Calculated properties

DFT-PBE run on SrPbNd4O8 (Amm2) (remark: doubtful) finished: hole mass (harmonic mean over directions) = 7.334 m_e
mBJ run on Sr2ScNbO6 (P4/mmm) (remark: doubtful) finished: hole mass (harmonic mean over directions) = 1.753 m_e